L12 TiPt3 [Pm-3m] was studied in MACE-MPA-0 (machine-learned potential), where its isotropic shear modulus μ (Hill approximation) equals 112.0 GPa, its VRH-averaged elastic modulus E equals 292.4 GPa, its elastic stiffness constant C11 equals 370.4 GPa, its elastic stiffness constant C12 equals 190.7 GPa, its elastic stiffness constant C44 equals 129.7 GPa and its polycrystalline Poisson's ratio ν (Hill average) equals 0.305.
B2 TiCu [Pm-3m] was studied in EAM (force field), where its isotropic shear modulus μ (Hill approximation) equals 35.31 GPa, its VRH-averaged elastic modulus E equals 96.08 GPa, its elastic stiffness constant C11 equals 125.3 GPa, its elastic stiffness constant C12 equals 109.7 GPa, its elastic stiffness constant C44 equals 84.07 GPa and its polycrystalline Poisson's ratio ν (Hill average) equals 0.361. As measured, TiCu (amorphous) has a Young's modulus of 98.6 GPa (metallic glass) and a Poisson's ratio of 0.36 (293 K).
EuSnN2 [P3m1] was studied in PET-OMat-S (machine-learned potential), where its isotropic shear modulus μ (Hill approximation) equals 18.74 GPa, its VRH-averaged elastic modulus E equals 52.29 GPa, its elastic stiffness constant C11 equals 111.9 GPa, its elastic stiffness constant C12 equals 68.88 GPa, its elastic stiffness constant C13 equals 70.08 GPa and its elastic stiffness constant C33 equals 106.4 GPa.
N8PbSi5 [Pm] was studied in PET-OMAD-S (machine-learned potential), where its isotropic shear modulus μ (Hill approximation) equals 93.09 GPa, its VRH-averaged elastic modulus E equals 235.2 GPa, its polycrystalline Poisson's ratio ν (Hill average) equals 0.263, its aggregate compressional wave velocity V_P equals 7.777 km s⁻¹, its transverse acoustic velocity v_T in polycrystalline form equals 4.410 km s⁻¹ and its Debye temperature from elastic constants equals 648.8 K.
CuPt-ordered GaAlAs2 [R3m] was studied in GGA-PBE, where its isotropic shear modulus μ (Hill approximation) equals 40.29 GPa, its VRH-averaged elastic modulus E equals 99.94 GPa, its polycrystalline Poisson's ratio ν (Hill average) equals 0.240, its theoretical Vickers hardness (H_v, empirical model) equals 6.083 GPa and its aggregate compressional wave velocity V_P equals 5.213 km s⁻¹.
C5Si4Sn [R3m] was studied in PET-OMat-S (machine-learned potential), where its isotropic shear modulus μ (Hill approximation) equals 153.5 GPa, its VRH-averaged elastic modulus E equals 358.1 GPa, its elastic stiffness constant C11 equals 390.0 GPa, its elastic stiffness constant C12 equals 86.01 GPa, its elastic stiffness constant C13 equals 45.72 GPa and its elastic stiffness constant C33 equals 479.3 GPa.
C2MnNiO6 [R-3] was studied in PET-OMat-S (machine-learned potential), where its isotropic shear modulus μ (Hill approximation) equals 53.33 GPa, its VRH-averaged elastic modulus E equals 137.7 GPa, its elastic stiffness constant C11 equals 226.8 GPa, its elastic stiffness constant C12 equals 80.48 GPa, its elastic stiffness constant C13 equals 69.38 GPa and its elastic stiffness constant C33 equals 131.7 GPa.
Within PET-MAD-S 1.6 (machine-learned potential), AsIn8P6Sb [Cm] is found to have an isotropic shear modulus μ (Hill approximation) of 27.74 GPa and a VRH-averaged elastic modulus E of 72.16 GPa.
Within MACE-MPA-0 (machine-learned potential), Cl2N2NbSc [P-6m2] is found to have an isotropic shear modulus μ (Hill approximation) of 15.32 GPa, a VRH-averaged elastic modulus E of 41.29 GPa, an elastic stiffness constant C11 of 100.8 GPa, an elastic stiffness constant C12 of 42.50 GPa, an elastic stiffness constant C13 of 10.31 GPa and an elastic stiffness constant C33 of 85.87 GPa.
As2Ga3Sb [Imm2] was studied in GGA-PBE (remark: doubtful), where its isotropic shear modulus μ (Hill approximation) equals 35.38 GPa, its VRH-averaged elastic modulus E equals 87.30 GPa, its polycrystalline Poisson's ratio ν (Hill average) equals 0.234, its theoretical Vickers hardness (H_v, empirical model) equals 5.342 GPa, its aggregate compressional wave velocity V_P equals 4.438 km s⁻¹ and its transverse acoustic velocity v_T in polycrystalline form equals 2.616 km s⁻¹.
Within SevenNet-0 (machine-learned potential), PAsO4 [Cmcm] is found to have an isotropic shear modulus μ (Hill approximation) of 38.15 GPa and a VRH-averaged elastic modulus E of 98.87 GPa.
FeMn2Ni5 [Pmmm] was studied in PET-OMat-S (machine-learned potential), where its isotropic shear modulus μ (Hill approximation) equals 71.44 GPa, its VRH-averaged elastic modulus E equals 182.2 GPa, its polycrystalline Poisson's ratio ν (Hill average) equals 0.276, its aggregate compressional wave velocity V_P equals 5.247 km s⁻¹, its transverse acoustic velocity v_T in polycrystalline form equals 2.921 km s⁻¹ and its Debye temperature from elastic constants equals 430.5 K.
Within GGA-PBE, O4SiTi [F-43m] is found to have an isotropic shear modulus μ (Hill approximation) of 25.17 GPa, a VRH-averaged elastic modulus E of 70.15 GPa, an elastic stiffness constant C11 of 131.9 GPa, an elastic stiffness constant C12 of 98.72 GPa and an elastic stiffness constant C44 of 33.32 GPa.
Hf2O10SnZr2 [R-3m] was studied in MACE-MPA-0 (machine-learned potential), where its isotropic shear modulus μ (Hill approximation) equals 94.24 GPa, its VRH-averaged elastic modulus E equals 250.3 GPa, its elastic stiffness constant C11 equals 370.5 GPa, its elastic stiffness constant C12 equals 152.2 GPa, its elastic stiffness constant C13 equals 210.2 GPa and its elastic stiffness constant C33 equals 295.0 GPa.
Within MACE-MPA-0 (machine-learned potential), VMn2Sn [Fm-3m] is found to have an isotropic shear modulus μ (Hill approximation) of 57.53 GPa, a VRH-averaged elastic modulus E of 148.7 GPa, an elastic stiffness constant C11 of 178.3 GPa, an elastic stiffness constant C12 of 90.02 GPa, an elastic stiffness constant C44 of 68.66 GPa and a polycrystalline Poisson's ratio ν (Hill average) of 0.292.
Within Stillinger-Weber (force field), Zn3STe2 [P3m1] is found to have an isotropic shear modulus μ (Hill approximation) of 31.94 GPa, a VRH-averaged elastic modulus E of 84.91 GPa, an elastic stiffness constant C11 of 147.5 GPa, an elastic stiffness constant C12 of 72.37 GPa, an elastic stiffness constant C13 of 51.72 GPa and an elastic stiffness constant C33 of 112.0 GPa.